DFT (PBEsol) predicts that a gallium substitutional on copper (Ga_Cu) in CuRb₂Cl₂Br₂ (P2₁/c, no. 14) (sublattice concentration 1/4) has a unit-cell parameter a of 8.886 Å, a b of 7.074 Å, a unit-cell edge length c of 7.075 Å, an average distance from the dopant site to its 6 nearest neighbors of 2.439 Å and a relative change in volume per atom of 2.888 %. optB86b-vdW gives a (101̄0)-oriented Al₆MnSi₂ surface (P6̄2m, no. 189) (film 11.8 angstroms in thickness) (remark: doubtful) an electronic density of states near the Fermi level (within about 0.2 eV) of 0.467 states/eV per atom. DFT (PBEsol) predicts that a zinc substitutional on nickel (Zn_Ni) in NiHf₃Si₃ (C2/m, no. 12) (sublattice concentration 1/6) (remark: doubtful: the average over energy may be far from the value at the Fermi level itself, and can even change the other way) has an electronic density of states near the Fermi level (within about 0.4 eV) of 0.415 states/eV per atom. HSEsol gives the (010) surface of Be2ZnSe3 (Cc) (16.9 Å film) a VBM depth below vacuum of 6.40 eV. hybrid DFT (HSE06) gives a two-dimensional structure of GeSeTe (P2₁/m, no. 11) (1L) an electron affinity (EA) of 4.29 eV. PBEsol+D3(BJ) predicts that a gallium substitutional on silicon (Ga_Si) in wadsleyite-type Zn₂SiO₄ (sublattice concentration 1/4) (remark: doubtful: it includes the strain energy of another functional's geometry) has a substitution energy E_sub of 4.10 eV. DFT (LDA) predicts that a neutral vacancy on the phosphorus sublattice (V_P) (next to 1 Al and 3 Ga) in Al₂GaP₃ (P3m1, no. 156) (supercell of 24 atoms) (remark: doubtful: the moment doesn't fit the electron count, so bands are partly filled on this k-mesh) has a net spin magnetic moment per cell of 0.555 μB and a largest single-site spin moment (m_max) of 0.040 μB. r2SCAN+D3(BJ)-ATM gives Li substituting for Pd (site 5 of 7) in Pd13Ag3 (Amm2) (1 in 26) an electronic density of states near the Fermi level (within about 0.4 eV) of 1.253 states/eV per atom. DFT (PBEsol) gives a (1 1 0)-oriented ordered HgS₀.₅Se₀.₅ surface (I4̄2d, no. 122) (film 6.4 angstroms in thickness) a surface formation energy of 0.25 J m-2. PET-OMat-S (machine-learned potential) predicts that Zn substituting for Al in V6AlSn (Pm-3) (1 in 4) has a substitution energy E_sub of 0.88 eV. DFT (PBEsol) predicts that GaGeSb (R3̄m, no. 166) has a formation energy per atom of 0.00 eV/atom. DFT (r2SCAN) gives an aluminum substitutional on mercury (Al_Hg) (next to 4 Te) in ordered Cd₀.₆Hg₀.₄S₀.₂Te₀.₈ (R3m, no. 160) (sublattice concentration 1/8) a unit-cell parameter a of 4.551 Å, a unit-cell edge length c of 55.46 Å, an average distance from the dopant site to its 4 nearest neighbors of 2.659 Å and a relative change in volume per atom of -0.329 %. hybrid DFT (HSE06) gives a (1 1 0)-oriented Ba₂As surface (Fm3̄m, no. 225) (film 10.9 angstroms in thickness) (remark: doubtful: it includes the strain energy of another functional's geometry) a surface formation energy of 0.44 J m-2. DFT (r2SCAN) gives the (110) surface of Fe2PtPdNi2 (P4/mmm) (7.4 Å film) a surface formation energy of 2.05 J m-2. optPBE-vdW predicts that a sheet of TaSnSSe3 (Pm) (1 layer) (remark: doubtful) has a WF of 5.46 eV. TASK predicts that a (0 0 1)-oriented LaSeO₃F surface (P2₁/m, no. 11) (film 13.4 angstroms in thickness) has a VBM depth below vacuum of 5.39 eV.